Compound & System & Theory & Remark & C-H distance at the transition state (a bond that the reaction breaks) [Å] & Lower bound on the transition state's imaginary frequency [cm-1] & Zero-point correction to the transition-state energy (relative to the separated reactants) [eV] \\
\hline
clean tungsten-terminated WC(0001) & reaction Ru(dmbd)(CO)3 → C9H9O3Ru* + H* (by C-H scission; Ru(dmbd)(CO)3 = tricarbonyl(2,3-dimethylbutadiene)ruthenium), 0.88 nm² cell & r2SCAN+rVV10 & crowded by its periodic images & 1.64 & 1025 & -0.26 \\
clean Cu(111) surface & reaction Co(iPr-amd)2 → C16H33CoN4* + H* (by C-H scission; Co(iPr-amd)2 = bis(N,N'-diisopropylacetamidinato)cobalt), 1.48 nm² cell & r2SCAN+rVV10 & - & 1.71 & 737 & -0.16 \\